Computed values

Calculations on dissociative electron capture by gaseous Sn(OH)2 to form the Sn(OH)⁻ anion and neutral OH with r²SCAN-D4//ωB97X-D3(BJ) (remark: not checked against measurements) yield a thermochemical threshold at 0 K of 3.08 eV.
Calculations on an O atom (bonded to 2 In and 1 Zn; 3.00 Å from the defect) at interstitial H (charge -1; as a hydroxyl; nearest metals Zn at 2.3 Å, Zn at 2.4 Å, Zn at 2.5 Å, In at 2.5 Å and Zn at 2.7 Å) in a-InGaZnO (In:Ga:Zn = 2:1:3) with HSE06 on r²SCAN geometries (remark: such values missed their lab check; a learned potential made the glass; it may ionize in a larger cell; metals trap two of the electrons, and in HSE06 such forms are almost never as stable as charge +1; includes a lasting rearrangement of the glass) yield a ¹⁷O QCC (C_Q) of 4.49 MHz.
Calculations on the ligand transfer F* + SOCl2 → Cl* + SOFCl, which hands Cl to a top Hf atom (originally bonded to 5 F and 3 O) on fluorinated (-111)-oriented slab of monoclinic HfO2 with 18.3 × 10¹⁴ fluorine atoms per cm² (1.31 nm² surface cell) with ωB97M-V//r²SCAN+rVV10 (remark: not checked against measurements; other bonds change too; the starting site has a lower form; the surface is metastable, as it has a lower form) yield an energy of the separated products relative to the separated reactants of 0.27 eV, a ΔE_rxn (separated reactants → adsorbed products, before desorption) of 0.09 eV and a desorption energy of the product molecule of 0.18 eV.
With LC-ωPBE-D3(BJ)/SMD//B3LYP-D4, we obtain for the aqueous cleavage of the Hf-O bond of HfF3-OSi(OH)3 (a cluster model of a silicate of Hf) by HCl (3 further explicit waters, etchant at 1 mol/L, its parts already together, a path on which the metal first binds the new group) (remark: this method missed its lab check; the metal has fewer neighbors than in many solids, so may react far more easily than its film; the metal may hold too few waters; ωB97M-V's barriers on metals are below measured ones; forms with a further bridge, which can be much lower, were left out) a largest free energy barrier at 25 °C measured from the reactants or any preceding minimum of 29.1 kJ mol⁻¹ and a base-10 logarithm of the per-bond Eyring rate in s⁻¹ at 25 °C and a pre-associated etchant concentration of 1 mol L⁻¹ of 7.7.
With binary-encounter-Bethe (BEB) theory on Hartree-Fock orbitals with an ωB97M-V threshold, we obtain for gaseous Ti(NH2)2(NMe2) (name: diamido(dimethylamido)titanium) (remark: not checked against measurements; Hartree-Fock's electronic state may differ from DFT's) a 8 eV total electron ionisation (EI) cross-section of 0.280 Å², a 10 eV total electron ionisation (EI) cross-section of 0.640 Å², a 12 eV total electron ionisation (EI) cross-section of 1.46 Å², a 15 eV total electron ionisation (EI) cross-section of 3.03 Å², a 20 eV total electron ionisation (EI) cross-section of 6.48 Å² and a 30 eV total electron ionisation (EI) cross-section of 11.5 Å².
Calculations on (0001)-oriented WZ AlN between two shorted SrVO3(001) electrodes terminated by VO2 planes (abrupt single-domain model, 8 cation planes across the film, cubic perovskite SrVO3 lattice-matched to the film by strain) with PBEsol on r²SCAN+rVV10 geometries (remark: not checked against measurements; an electrode reconstructed; sensitive to spin) yield an out-of-plane electric field in the film (negative when opposite to the polarization) of -8.8 MV/cm.
Calculations on an In atom (bonded to 6 O; 3.99 Å from the defect) at an O vacancy holding two H (charge 0; as two H on metals; the missing O was bonded to 1 In and 2 Ga; nearest metals Ga at 1.6 Å, In at 2.2 Å, Ga at 2.5 Å, Zn at 2.9 Å and Ga at 3.6 Å) in low-density a-InGaZnO4 model with ρ = 5.53 g·cm⁻³ with HSE06 on r²SCAN geometries (remark: such values missed their lab check, which had only other elements; a learned potential made the glass) yield a quadrupole coupling constant C_Q of ¹¹⁵In of 226 MHz.
With r²SCAN+rVV10, we obtain for adsorbed NF3 on the Si0.5Ge0.5(100)-2×1 surface with singly H-terminated dimers (one H per dimer atom) (intact molecule, surface coverage 0.82 nm^-2) (remark: not checked against measurements; one random arrangement of the alloy; at best metastable, as a reacted form is lower in r2SCAN+rVV10) an adsorption energy (negative if bound) of -0.18 eV.
Calculations on Ca-doped tetragonal (P42/nmc) Hf0.5Zr0.5O2 with Ca on 3.12% of cation sites and compensating vacancies on 1.56% of O sites (zero stress, one Zr16Hf15CaO63 special quasirandom structure (SQS)) with r²SCAN+rVV10 (remark: this method missed its lab check) yield an average low-frequency dielectric constant at constant strain of 56.0, a minimum principal value of the static relative permittivity tensor at fixed strain of 19.5, an intermediate principal value of the clamped static dielectric tensor of 63.4 and a largest principal static relative permittivity ε^S of 84.9.
Calculations on the reaction N-H* + Ru(EtCp)(dmpd) → N-Ru(EtCp)* + Hdmpd (Ru(EtCp)(dmpd) = (2,4-dimethylpentadienyl)(ethylcyclopentadienyl)ruthenium) at a full inhibitor layer of acetic acid (bound by AcOH + NH2* → C2H3O2* + NH3; 4.3 per nm²) on a-Si3N4 with an areal density of 4.3 per nm² for NH2 and 4.3 per nm² for NH (1.16 nm² surface unit cell, gas-phase pressure of 10 Pa) with transition-state theory on ωB97M-V//r²SCAN+rVV10 (remark: not checked against measurements; from a constrained structure, not a true saddle; its edge-sharing tetrahedra may be unusually reactive; one patch of a glass that a learned potential made; the slab has a lower form; with estimated vibrations) yield a log10 of the site-normalised net rate (s⁻¹) at 150 °C, parallel reactions not considered of -23.1, a log10 of the site-normalised net rate (s⁻¹) at 250 °C, parallel reactions not considered of -18.8 and a log10 of the site-normalised net rate (s⁻¹) at 350 °C, parallel reactions not considered of -15.9.
With rev-vdW-DF2, we obtain for CH3CH2CHC adsorbed on Mo(110) (remark: some starts fell apart, so it may be short-lived) a shortest interfacial C–Mo bond, adsorbate C to surface Mo of 2.10 Å, a shortest interfacial H–Mo bond, adsorbate H to surface Mo of 2.11 Å, a longest C–C bond in the adsorbed species of 1.52 Å and a C–H bond distance in the adsorbate of 1.15 Å.
With harmonic transition-state theory on rev-vdW-DF2, we obtain for the reaction SiH2Cl2* → SiHCl2* + H* on Ni/Si-terminated NiSi(111) precovered with 1.9 acac per nm² (1.54 nm² cell, acac: acetylacetonate) (remark: this method missed its lab check on clean surfaces' barriers) a 200 °C forward rate constant, log10(k/s⁻¹) of 13.0, a 300 °C forward rate constant, log10(k/s⁻¹) of 13.0, a 400 °C forward rate constant, log10(k/s⁻¹) of 13.0, a log10 of the reverse reaction rate per site in s⁻¹ at unit coverages and 300 °C of 4.5 and a log10(reaction probability per collision from the gas) at 300 °C, site blocking by the layer ignored of -0.1.
Calculations on tetragonal (P42/nmc) ZrO2 with Ce on 12.5% of the cation sites (clamped to the polar phase's (001) plane at -2% biaxial strain, in its own lowest orientation, one quasi-random Zr28Ce4O64 cell) with DFT (LDA) (remark: not checked against measurements) yield a theoretical band gap E_g (counting any defect levels) of 2.39 eV.
Calculations on perovskite-structured BaSnO3 ((001) layer biaxially strained by +2%, P4/mmm space group, pseudocubic a axis no longer than b) with PBEsol on r²SCAN+rVV10 geometries (remark: not checked against measurements) yield an a-axis Born effective charge averaged over the O atoms of -2.42 e, a bb component of the Born effective charge tensor averaged over O sites of -2.42 e and a ⟨Z*_cc⟩ of O of -2.40 e.
Calculations on Mo in place of one Rh atom 0.8 Å below the Si-terminated MnP-type RhSi(011) surface (axes b < a < c) with rev-vdW-DF2 (remark: this method missed its lab check on pure metals) yield a formation energy of substitutional Mo on the Rh site (referenced to the elemental solids) of 2.29 eV and a segregation energy E_seg with respect to the same type of site at a depth of 3.3 Å (negative if this site is favoured) of 0.37 eV.
Calculations on wurtzite AlN with Ca on 16.7% of the cation sites and Hf on 16.7% of the cation sites ((0001) film at -3% biaxial strain, one quasi-random Al32Ca8Hf8N48 cell) with DFT-PBEsol (remark: the same calculation in r2SCAN+rVV10 missed its lab check) yield a thickness coupling coefficient kt² of 4.0 %.
With DFT (r2SCAN), we obtain for an H atom (of a hydroxyl; nearest O at 1.014 and 1.56 Å; its O has In at 2.10 Å (which has 5 O), In at 2.13 Å (5 O)) at interstitial H (charge -1; as a hydroxyl; nearest metals In at 2.4 Å, In at 2.4 Å, In at 2.5 Å, In at 2.9 Å and Ga at 3.0 Å) in amorphous In-Ga-Zn oxide (In:Ga:Zn = 4:1:1) (remark: such values missed their lab check, which had only other elements; a learned potential made the glass; metals trap two of the electrons, and in HSE06 such forms are almost never as stable as charge +1; includes a lasting rearrangement of the glass) an electric quadrupole coupling constant C_Q of the ²H nucleus of 0.156 MHz and an asymmetry η_Q of the quadrupole coupling tensor of 0.11.
With harmonic transition-state theory on RPBE//rev-vdW-DF2, we obtain for the surface reaction SiHF2_ads → SiHF_ads + F_ads on tetragonal MoSi2(110) terminated by both Mo and Si atoms a 200 °C forward rate constant, log10(k/s⁻¹) of 6.0, a 300 °C forward rate constant, log10(k/s⁻¹) of 7.3, a 400 °C forward rate constant, log10(k/s⁻¹) of 8.2 and a log10 of the reverse reaction rate per site in s⁻¹ at unit coverages and 300 °C of 10.3.
With DFT (r2SCAN), we obtain for an In atom (bonded to 6 O; 3.44 Å from the defect) at an O vacancy holding one H (charge +1; as H on metal; the missing O was bonded to 3 In; nearest metals In at 2.1 Å, In at 2.2 Å, In at 2.3 Å, In at 3.5 Å and In at 3.8 Å) in a-InGaZnO (In:Ga:Zn = 10:1:1) (remark: such values missed their lab check, which had only other elements; a learned potential made the glass) a quadrupole coupling constant C_Q of ¹¹⁵In of -68 MHz and an asymmetry η_Q of the quadrupole coupling tensor of 0.47.
With r²SCAN + a Boltzmann size-effect model, we obtain for beta-AgLi in #221 (monocrystalline with (111) top facet, current flow in the plane of that facet and normal to [10-1], zero surface specularity) (remark: not checked against measurements; its bulk resistivity comes from a calculation that missed its lab check) a resistivity of a 5 nm wide square wire at 295 K of 27.3 μΩ cm, a resistivity of a 10 nm wide square wire at 295 K of 17.6 μΩ cm and a resistivity of a 20 nm wide square wire at 295 K of 12.5 μΩ cm.
With HSE06 ΔSCF on r²SCAN+rVV10 geometries, we obtain for a C atom (in C9H24HfN3; bonded to 3 H and C; one of 3 alike) of the adsorbed product of the step O-H* + Hf(NEtMe)4 → O-Hf(NEtMe)3* + HNEtMe on (010)-oriented β-Ga2O3 with a hydroxylated surface (terminal OH: 5.8 × 10¹⁴ cm⁻², bridging OH: 5.8 × 10¹⁴ cm⁻²) (θ = 0.73 nm⁻²) (remark: not checked against measurements; the product may have lower forms) a C 1s binding energy shift relative to C bonded to 3 H and one C in gas-phase Hf(NEtMe)4 of -0.78 eV.
With RPBE//r²SCAN+rVV10, we obtain for the reaction SiH2CH3* → SiH2* + CH3* (decomposition of an adsorbed fragment; the group's CH3 moves to a surface Ge atom that is two bonds from its site, and its Si atom bonds to a surface Ge atom that is two bonds from its site) at the two atoms of one dimer (Ge-SiH2CH3 and Ge-H) on otherwise clean Ge(001)-2×1 (2.56 nm² cell) (remark: not checked against measurements; a state with two lone dangling bonds may have a lower, spin-polarized form) an E_rxn of 0.67 eV.
With DFT (r2SCAN), we obtain for substitutional N on the O site in amorphous In-Ga-O (In:Ga = 3:1) (on the site of a host O formerly bound to In (2.13 Å), In (2.21 Å), In (2.31 Å) and In (2.64 Å)) (remark: a learned potential made the glass; not checked against measurements, and a related check on crystals missed; the RPA puts such levels lower in energy; one site in one model) an E_c − ε(+/-) of 0.30 eV.
Calculations on the gas-phase dissociative ionization e⁻ + ZrMe3 → ZrMe2 + CH3⁺ + 2 e⁻ with B2GP-PLYP-D3(BJ)//ωB97X-D3(BJ) (remark: not checked against measurements; a ground state's spin is unsure) yield a thermochemical threshold at 0 K of 12.94 eV.
With r²SCAN+rVV10, we obtain for wurtzite AlN alloyed with Mg and Hf at 8.33% and 8.33% of the cation sites, respectively ((0001) epitaxial film, -3% biaxial strain, alloy modeled by one Al40Mg4Hf4N48 SQS) an average volume per cation of 20.92 Å³, a lattice constant ratio (c/a) of 1.660, a mean wurtzite u value of 0.3763 and a (σ_xx + σ_yy)/2 with z along the plane normal, tensile positive of -13.8 GPa.
With r²SCAN+rVV10, we obtain for HNEt2 adsorbed on Ru(0001), with a quarter layer of O in hcp hollows (2×2) (intact molecule, surface coverage 0.99 nm^-2) a deformation energy of the surface of 0.12 eV, an adsorbate preparation energy of 0.17 eV, an interaction energy between the deformed adsorbate and the deformed surface of -1.94 eV and a ΔE_c,nl on adsorption (nonlocal dispersion term) of -0.56 eV.
With r²SCAN+rVV10, we obtain for one palladium atom on an unsupported InSe monolayer with one selenium vacancy on the upper side (remark: not checked against measurements; a trap on the path costs more to leave; from below, a trap on the path costs more to leave) an out-of-plane diffusion barrier across the sheet from the top side, from the landing site of 1.54 eV and a bottom-to-top penetration barrier (E_b) from the as-landed adsorbed state of 0.13 eV.
Calculations on an O atom (bonded to 2 In, 1 Ga and 1 Zn; 3.78 Å from the defect) at interstitial H (charge +1; as a hydroxyl; nearest metals Ga at 2.3 Å, Zn at 2.5 Å, In at 2.7 Å, Ga at 2.7 Å and Zn at 2.8 Å) in a-InGaZnO (In:Ga:Zn = 2:1:1) with HSE06 on r²SCAN geometries (remark: such values missed their lab check; a learned potential made the glass) yield a ¹⁷O QCC (C_Q) of -3.08 MHz.
With PBEsol on r²SCAN geometries, we obtain for one impact of a neutral 48 eV Ar atom on graphite(0001) surface (incident along the normal, aimed at a point 0.1 Å from the highest C atom, on a line that passes 0.10 Å from C at the top and 1.36 Å from C at the top, slab at 0 K, at the moment of the greatest force on the projectile) (remark: not checked against measurements; one trajectory, not a mean) an E_pot − E_pot(slab at rest, projectile at ∞) of 20.77 eV.
With ωB97X-D3(BJ), we obtain for the bimolecular gas-phase abstraction step SiH3 + NbBr5 → SiH3Br + NbBr4 a net atomic charge of Nb in the first product by Hirshfeld partitioning of 0.55 e, a r(Si–Br) for the bond formed in the second product of 2.21 Å, a Mayer bond order of the new Si-Br bond in the second product of 1.13 and a Hirshfeld charge at the Si center of the second product of 0.31 e.
With PBEsol + a Boltzmann size-effect model, we obtain for In3Mg in #221 (no grain boundaries, completely diffuse surface scattering, orientation average) (remark: not checked against measurements; its bulk resistivity comes from a calculation that missed its lab check) a resistivity of a 5 nm wide square wire at 295 K of 25.7 μΩ cm, a resistivity of a 10 nm wide square wire at 295 K of 16.4 μΩ cm, a resistivity of a 20 nm wide square wire at 295 K of 11.7 μΩ cm and a resistivity of a 50 nm wide square wire at 295 K of 9.01 μΩ cm.
Calculations on the gas-phase dissociation V(NH2) → V + NH2 with PBE0-D3(BJ)//ωB97X-D3(BJ) (remark: not checked against measurements; a ground state's spin is unsure) yield a 0 K bond dissociation energy of 3.79 eV.